Simulation summary

Compound, System, Method, Remark, Result
isolated neutral Sr–W diatomic system, "lowest electronic state found, spin-unrestricted", scalar-relativistic r2SCAN, -, net number of unpaired electrons at 1.4 Å 2; net number of unpaired electrons at 2 Å 4; net number of unpaired electrons at 2.2 Å 4; net number of unpaired electrons at 2.6 Å 6; net number of unpaired electrons at 2.8 Å 6
SiCl3N(CH3)2(ads) → N(CH3)2(ads) + SiCl3(ads) on hexagonal MoSi2(10-11) (Si termination), -, r2SCAN+rVV10//rev-vdW-DF2, the same calculation in rev-vdW-DF2 missed its lab check, activation barrier relative to the adsorbed reactant 1.06 eV; transition-state energy referenced to the vapor-phase reactant 0.38 eV
gaseous SeH(iBu), -, PBE0-D3(BJ), -, Se-H internuclear separation (center-ligand) 1.466 angstrom; Se-C internuclear separation (center-ligand) 1.957 angstrom; IAO atomic charge at the Se center -0.04 e; QTAIM charge on the central Se 0.15 e
"Si(100)-p(2×2) (clean, buckled dimers)", "F atom (in F3Si; bonded to Si; one of 3 alike) of reacted SiF4 (split into F3Si (on Si) and F (on Si)), coverage 0.85 per nm²", PBEsol ΔSCF on r2SCAN+rVV10 geometries, "its lab check passed, but had no case like this; other products may be lower", "EB(F 1s) (adsorbate-free surface E_vac = 0, calibrated to one experimental line) 691.64 eV"
polar orthorhombic (Pca21) ZrO2 with Gd on 3.12% of the cation sites and Nb on 3.12% of the cation sites, "stress-free, one quasi-random Zr30GdNbO64 cell, lowest unconstrained path found for polarization reversal in 32 formula units", HSE06 on r2SCAN+rVV10 geometries, 4f levels left out, theoretical band gap Eg (at the transition state) 4.9 eV
hydroxylated m-ZrO2(-111) at a bridging OH coverage of 4.5 nm⁻², "surface Zr atom (bonded to 6 O, and to Cl of the adsorbate; 1.6 Å below the adsorbate-free surface's top heavy atom; one of 2 alike) beside reacted SiHCl3 (split into Cl2HSi (on O and Zr) and Cl (on Zr)), coverage 0.75 per nm²", r2SCAN on r2SCAN+rVV10 geometries, other products may be lower, "ground-state Bader charge of Zr 2.63 e; QTAIM charge of Zr in the presence of the core hole, including the hole's charge 2.67 e"
gas-phase abstraction reaction of H atoms with GeCl4 to give GeCl3 and HCl, -, transition-state theory with Eckart tunneling on PBE0-D3(BJ)//ωB97X-D3(BJ), -, log10 of the high-pressure-limit rate constant (cm³ molecule⁻¹ s⁻¹) at 100 °C -13.5; log10 of the high-pressure-limit rate constant (cm³ molecule⁻¹ s⁻¹) at 200 °C -12.8; log10 of the high-pressure-limit rate constant (cm³ molecule⁻¹ s⁻¹) at 300 °C -12.3; log10 of the high-pressure-limit rate constant (cm³ molecule⁻¹ s⁻¹) at 400 °C -11.9
a 4-atom Ti cluster on Ir(111), unreacted with the surface, r2SCAN+rVV10, this method missed its lab check, energy of the heaped or upright form less the flat-lying form 3.13 eV
the gas-phase dissociative electron attachment e⁻ + IrCp(CO)(NH3) → IrCp(CO)⁻ + NH3, -, PBE0-D3(BJ)//ωB97X-D3(BJ), not checked against measurements, reaction threshold energy from thermochemistry at 0 K -0.03 eV
dissociative electron attachment to gas-phase PbH4 yielding H⁻ and PbH3, -, CCSD(T)//ωB97X-D3(BJ), not checked against measurements, reaction threshold energy from thermochemistry at 0 K 2.12 eV
gas-phase ion-pair formation e⁻ + PH2Ph → PH2⁻ + Ph⁺ + e⁻, -, B2GP-PLYP-D3(BJ)//ωB97X-D3(BJ), not checked against measurements, reaction threshold energy from thermochemistry at 0 K 10.55 eV
amorphous Al2O3 with 7.2 OH/nm², "MoO2Cl2 adsorbed on a full inhibitor layer of acetic acid (bound by AcOH + OH* → C2H3O2* + H2O; 5.4 per nm²), less one molecule per cell,, 1.11 nm² cell", r2SCAN+rVV10, not checked against measurements; one patch of a glass that a learned potential made; the reference layer relaxed to a lower form; the slab has a lower form, ΔE_ads for the molecularly adsorbed state (negative = stable) -1.17 eV
[Mg(C2H4O7P2)(H2O)4]²⁻ dianion in the aqueous phase, "octahedral, singlet, ligand bound by 2 phosphoryl O, protonated at alcohol O; ligand, in any protonation state: 1-hydroxyethane-1,1-diphosphonate", B3LYP-D4/C-PCM with 12 explicit outer waters, -, average bond distance between Mg and the phosphoryl O of the ligand 2.062 angstrom; d_avg(Mg–OH₂) 2.117 angstrom; number of H-bonds donated to outer-shell waters 3; number of hydrogen bonds donated to the solute by outer-shell water molecules 9
Al_Ga with added H near the a-HfO2/a-InGa3Zn2O8 interface, 3.0 Å into the amorphous InGa3Zn2O8 from interface 1, HSE06, one site in one model; not checked against measurements, "passivation reaction energy at the midgap Fermi level of amorphous InGa3Zn2O8, chemical potential set by H2 molecules (negative if exothermic) -2.16 eV"
Al(C2H5)Cl2 adsorbate on Al-terminated γ-TiAl (110), -, detailed balance with unit sticking on RPBE//rev-vdW-DF2, the same calculation in rev-vdW-DF2 missed its lab check on binding energies, log10 of the thermal desorption rate constant k_des in s⁻¹ at 200 °C 7.9; log10 of the thermal desorption rate constant k_des in s⁻¹ at 300 °C 9.5; log10 of the thermal desorption rate constant k_des in s⁻¹ at 400 °C 10.6
a-Al2O3/a-InGaZnO4 stack, "O vacancy with added N (charge +1; 0.1 Å into the amorphous InGaZnO4 from the interface; nearest its centre are N at 0.0 Å, O at 1.5 Å and Al at 1.9 Å) in a stack", PBEsol on HSE06 geometries, atoms' shifts narrowly missed their lab check; one small model of the interface; includes a wider rearrangement of the stack, "defect-induced O 1s core-level binding-energy shift without final-state effects, for an individual atom 1.5 Å from the defect centre 3.65 eV; defect-induced Al 2p core-level binding-energy shift without final-state effects, for an individual atom 1.9 Å from the defect centre 0.63 eV; defect-induced Ga 2p core-level binding-energy shift without final-state effects, for an individual atom 2.0 Å from the defect centre 0.31 eV; defect-induced In 3d core-level binding-energy shift without final-state effects, for an individual atom 2.3 Å from the defect centre 0.22 eV; change in Al 2p binding energy on introducing the defect (initial-state model, single atom, lower in value of 2 kinds of site 2.6 Å from the defect centre) 1.01 eV; initial-state ΔBE(Al 2p) due to the defect (single atom, higher ΔBE of 2 site types 2.6 Å from defect center) 1.25 eV"